## trigonal CrTeS (space group P3m1, No. 156), 300 K
r2SCAN+rVV10 results
remark: metallic, and in good metals electrons carry most of the heat; the lattice part leaves out scattering by electrons, so may be too high
lattice thermal conductivity along the a axis within a single 100 nm grain: 4.9 W m-1 K-1
κ_L along b in a single 100 nm grain: 4.9 W m-1 K-1
phonon thermal conductivity in the c direction inside one 100 nm grain: 0.66 W m-1 K-1

## triclinic Nd2CuS2O14Te2 (space group P-1, No. 2)
DFT (r2SCAN) results
remark: without LO-TO splitting
highest-frequency Γ mode without LO–TO splitting: 1190 cm^-1

## GeO2 (space group C2), electrons
r2SCAN+SOC results
peak τ-scaled power factor σS²/τ at 300 K: 2.9 ×10¹⁰ W/(m K² s)
peak τ-scaled power factor σS²/τ at 600 K: 8.0 ×10¹⁰ W/(m K² s)
peak τ-scaled power factor σS²/τ at 900 K: 14 ×10¹⁰ W/(m K² s)

## Cu4P3Se4 (space group P-1)
DFT (r2SCAN) results
Cu rms displacement from equilibrium along a, ⟨u_a²⟩^(1/2), at 298 K: 0.163 Å
square root of the b-axis mean-square displacement of Cu at 298 K: 0.140 Å
u_rms of Cu along c at 298 K: 0.154 Å
P rms displacement from equilibrium along a, ⟨u_a²⟩^(1/2), at 298 K: 0.090 Å
square root of the b-axis mean-square displacement of P at 298 K: 0.095 Å
u_rms of P along c at 298 K: 0.097 Å